According to r²SCAN+rVV10, orthorhombic PdS2(001) covered by fcc Au(110) has a minimum atom–atom distance between film and substrate of 2.42 Å and an interface dipole potential of 0.346 eV.
At the r²SCAN+rVV10 level, P-6m2 NbN(10-10) on Ia-3 Gd2O3(110) shows a minimum atom–atom distance between film and substrate of 1.86 Å and an interface dipole potential of 2.89 eV.
At the r²SCAN+rVV10 level, rhombohedral RbYS2(10-14) covered by monoclinic CuAl(11-2) shows a minimum atom–atom distance between film and substrate of 2.31 Å and an interface dipole potential of 1.69 eV.
At the r²SCAN+rVV10 level, Pnma Cr3C2(001) on F-43m GaP(100) shows a minimum atom–atom distance between film and substrate of 2.24 Å and an interface dipole potential of -1.34 eV.
According to r²SCAN+rVV10, orthorhombic RbO(011) covered by fcc Pt(100) has a minimum atom–atom distance between film and substrate of 3.26 Å and an interface dipole potential of 4.00 eV.
At the r²SCAN+rVV10 level, cubic K2Se(111) covered by monoclinic TaTe2(20-1) shows a minimum atom–atom distance between film and substrate of 3.50 Å and an interface dipole potential of 1.55 eV.
At the r²SCAN+rVV10 level, trigonal GaAsO4(0001) covered by hexagonal Nb4AlC3(0001) shows a minimum atom–atom distance between film and substrate of 1.77 Å and an interface dipole potential of -1.21 eV.
At the r²SCAN+rVV10 level, ferroelectric orthorhombic HfO2(100) covered by hexagonal YGa2(0001) shows a minimum atom–atom distance between film and substrate of 2.15 Å and an interface dipole potential of -0.264 eV.